Simulation summary

1. Ca₂Ag₂Te₂ICl (C2/m): r²SCAN+D3(BJ) hole mass (harmonic mean over directions) 0.571 m_e
2. In₂Ga₃As₂Sb₃ (Cm): PBEsol computed gap between filled and empty levels 0.000 eV
3. Nb₅S₂(110) slab (I4/mmm), t_film = 4.7 Å: HSE06 computed band gap 0.0 eV
4. ScRh₂NiB (P4/mmm), Ru-on-Rh substitution (RuRh), 1 out of 12: r2SCAN substitution energy 0.8 eV
5. Sr₄Hf₃TiO₁₂ (P1̄), neutral vacancy on the O sublattice (VO) (site 1 of 6), vs. pure elements, 40 atoms/cell: MACE-MPA-0 (machine-learned potential) formation energy 6.2 eV
6. In₂Ge(110) slab (Fm3̄m), t_film = 4.8 Å: PBEsol surface energy 0.6 J/m²
7. SrScCuTe₃ (Cmcm): PBEsol (remark: without LO-TO splitting) highest zone-center phonon 221 cm⁻¹
8. Ba₂H₂BrCl₃ (Pm): PBEsol transverse speed of sound in a polycrystal 1.727 km/s, elastic Debye temperature 197.9 K
9. W₂Mo₂GeSi₇ (P4mm), neutral vacancy on the W sublattice (VW) (next to 4 Ge and 6 Si), vs. pure elements, 48 atoms/cell: optPBE-vdW (remark: doubtful: it includes the strain energy of another functional's geometry) formation energy 2.5 eV
10. Mn₂Ta₂O₇ (C2/m), vanadium-on-Ta substitution, 1 out of 6: MGGAC (remark: not the ground state) net spin moment of the cell 30 μB, largest spin moment on one atom 4.557 μB
11. Ir₂₁Al₂Cd (Immm): PBEsol computed band gap 0.0 eV
12. Mg₃RhCu₂(110) slab (P4/mmm), t_film = 8.9 Å: r2SCAN work function 4.1 eV
13. Na₃MoO₃F₃ (R3), neutral vacancy on the Na sublattice (VNa) (site 2 of 3), 30 atoms per supercell: PBEsol net spin moment of the cell 1 μB, largest spin moment on one atom 0.146 μB
14. Y₆SiS₅ (C2/m), Bi-on-Y substitution (BiY) (site 1 of 2), 1 out of 18: optPBE-vdW (remark: doubtful: it includes the strain energy of another functional's geometry) substitution energy 3.8 eV
15. MgTa2Pd9 (P4/mmm), Mo substituting for Ta, 1 in 8: r2SCAN density of states within about 0.4 eV of the Fermi level 0.249 states/eV per atom, spin polarisation near the Fermi level 30.87 %, largest spin moment on one atom 1.735 μB
16. Mg₂Zn₃S₂Te₃(112̄0) slab (R3m), t_film = 6.3 Å: r2SCAN electron affinity 3.3 eV